| crystal | system | functional | remark | IR intensity per cell from the dynamic dipole normal to the surface [km/mol] |
|---|---|---|---|---|
| α-cristobalite SiO2(101) with 4.9 single silanols per nm² | band of the Al-C stretch of CH3 bonded to Al (mixed with the antisymmetric Al-O stretch of O bonded to two Al and C; one mode per cell) at the reacting site after the step O-SiMe3* + [AlMe2(OiPr)]2 → O-Al2Me3(OiPr)2* + SiMe4 (earlier: SiMe3(NMe2) binds at O-H and loses NMe2 as HNMe2), 1.6 nm² cell | DFT-PBEsol | not checked against measurements; the product may have lower forms; less sure, as it couples to atoms that were held | 1.5 |
| bare Ru(0001) surface | band of the symmetric Ru-Ti stretch of Ti bonded to two Cl and four Ru (mixed with the symmetric Ti-Cl stretch of Cl bonded to Ru and Ti; one mode per cell) at the reacting site before the step TiCl2* → TiCl* + Cl* (earlier: TiCl4 dissociates at its bond to Cl, then the fragment gives Cl to the face), 1.0 nm² cell | r²SCAN+rVV10 | not checked against measurements | 12 |
| otherwise clean Si(001)-2×1, with its top layer of Ge | band of the Ge-H stretch of GeH bonded to Ge and two Si (one mode per cell) at the reacting site after the step SiH2* → SiH* + H* (bridging neighbouring atoms of two dimers in one row (Ge and Ge)), 2.4 nm² cell | r²SCAN+rVV10 | not checked against measurements; the product may have lower forms | 16 |
| hydroxylated α-Al2O3(0001), with 15.3 bridging OH per nm² | band of the bend of OH bonded to two Al (the highest in wavenumber of 4 such; one mode per cell) at the reacting site after the step O-SiMe3* + ZnEt2 → O-ZnEt* + SiMe3Et (earlier: SiMe3(NMe2) binds at O-H and loses NMe2 as HNMe2), 1.4 nm² cell | rev-vdW-DF2 | not checked against measurements; the product may have lower forms | 21 |
| (0001)-oriented β-Si₃N₄ with 6.0 NH₂ and 6.0 NH surface species per nm² | band of the Si-C stretch of CH3 bonded to Si (mixed with the skeletal bend at Si bonded to C and three N; symmetric Si-N stretch of NH bonded to two Si; the higher in wavenumber of 2 such; one mode per cell) at the reacting site after the step N-H* + SiMe2(NMe2)2 → N-SiMe(NMe2)2* + CH4, 1.5 nm² cell | rev-vdW-DF2 | not checked against measurements; the product may have lower forms | 1.1 |
| amorphous InGaZnO₄ with 6.9 OH/nm² | band of the umbrella of CH3 bonded to C (one mode per cell) at the reacting site after the step O-H* + ZnEt2 → O-ZnEt* + C2H6, 1.2 nm² cell | DFT-PBEsol | not checked against measurements; one small patch, and a learned potential made the glass; the product may have lower forms | 2.0 |
| bare Mo(110) surface | band of the antisymmetric deformation of CH3 bonded to N (the higher in wavenumber of 2 such; 2 modes per cell) at the reacting site after the step SiMe3(NMe2) → SiMe3* + NMe2*, 1.1 nm² cell | r²SCAN+rVV10 | not checked against measurements; the product may have lower forms | 6.5 |
| aminated monoclinic HfO2(001), with 3.8 bridging NH2 and 3.8 bridging OH per nm² | band of the bend of OH bonded to two Hf (the higher in wavenumber of 2 such; one mode per cell) at the reacting site before the step N-H* + SiMe3(NMe2) → N-SiMe3* + HNMe2, 1.1 nm² cell | r²SCAN+rVV10 | not checked against measurements | 0.2 |